Computed values

We ran SCAN+rVV10 on BaSr3In4As2P2 [I4mm] (1 + 1 superlattice) and found that its average DOS within approximately ±0.4 eV of the Fermi level is 0.276 states/eV per atom. When NdHg [Pm-3m] is calculated with HSE (remark: doubtful: the run may have ended in a false, metastable or unconverged electronic or spin state), the average DOS within approximately ±0.4 eV of the Fermi level is 2.138 states/eV per atom, the spin polarization around the Fermi energy is 72.46 % and the largest atomic spin magnetic moment is 3.817 μ_B. When Zr2Ti2IrCu [P4/mmm] (1 + 1 superlattice) is calculated with GGA-PBEsol, the average DOS within approximately ±0.4 eV of the Fermi level is 0.705 states/eV per atom. When Hf2Ti2In2AlGa [Pmm2] (2 + 2 superlattice) is calculated with HSE, the average DOS within approximately ±0.4 eV of the Fermi level is 0.497 states/eV per atom. We ran r²SCAN on BaSrZn2Si2 [P4mm] and found that its average DOS within approximately ±0.4 eV of the Fermi level is 0.146 states/eV per atom. We ran r²SCAN+D3(BJ)-ATM on Ta4VW [Pmmm] (2 + 2 superlattice) and found that its average DOS within approximately ±0.4 eV of the Fermi level is 1.172 states/eV per atom. We ran GGA-PBEsol on VCrPt2 [P4/mmm] (4 + 4 superlattice) and found that its average DOS within approximately ±0.4 eV of the Fermi level is 1.015 states/eV per atom, its spin polarization around the Fermi energy is 15.40 % and its largest atomic spin magnetic moment is 0.779 μ_B. When PdSn [Pnma] is calculated with GGA-PBEsol, the average DOS within approximately ±0.4 eV of the Fermi level is 0.266 states/eV per atom. We ran rSCAN on PdCd2Cu2Au2 [Pmm2] (1 + 1 superlattice) and found that its average DOS within approximately ±0.4 eV of the Fermi level is 0.299 states/eV per atom. We ran BEEF-vdW on Zr3Ta3AlIr [R3] (1 + 1 superlattice) and found that its average DOS within approximately ±0.4 eV of the Fermi level is 0.770 states/eV per atom. We ran GGA-PBEsol on Pt4CoNi [P4/mmm] (1 + 1 superlattice) and found that its average DOS within approximately ±0.4 eV of the Fermi level is 1.268 states/eV per atom, its spin polarization around the Fermi energy is -34.25 %, its largest atomic spin magnetic moment is 1.954 μ_B, its element-resolved orbital moment for the most magnetic element is 0.056 μ_B, its Voigt–Reuss–Hill shear modulus is 108.9 GPa and its Young's modulus E in the Hill approximation is 287.3 GPa. When Fe2CoPt [I4/mmm] is calculated with BEEF-vdW, the average DOS within approximately ±0.4 eV of the Fermi level is 1.028 states/eV per atom, the spin polarization around the Fermi energy is -59.94 % and the largest atomic spin magnetic moment is 2.785 μ_B. We ran GGA-PBEsol on MnFeCoGa [Pmm2] (2 + 2 superlattice) (remark: doubtful) and found that its average DOS within approximately ±0.4 eV of the Fermi level is 0.829 states/eV per atom, its spin polarization around the Fermi energy is 26.60 % and its largest atomic spin magnetic moment is 2.446 μ_B. When LaYMgAl [P4mm] is calculated with HSE, the average DOS within approximately ±0.4 eV of the Fermi level is 0.522 states/eV per atom. When TaMoVCrC2 [Pm] (2 + 2 superlattice) is calculated with HSE (remark: doubtful: differences from other cells or methods may come from unequal k-meshes, smearings or other settings), the average DOS within approximately ±0.4 eV of the Fermi level is 0.429 states/eV per atom. When Y2GaSn2 [Immm] is calculated with r²SCAN+D3(BJ), the average DOS within approximately ±0.4 eV of the Fermi level is 0.477 states/eV per atom.